zinc-blende gallium arsenide, pair made of S incorporated on the As sublattice and a Ga monovacancy, charge 0, spin 1, about Cs symmetry, nucleus: As with 4 Ga at 2.45 to 2.48 Å, 4.09 Å from the atom with the most spin, mean of 2 alike
functional: r2SCAN on HSE06 geometries
remark: the ground state is unsure
quadrupole coupling eQVzz/h of ⁷⁵As: 14.3 MHz
net spin on the atom (in its Voronoi cell): 0.046 electrons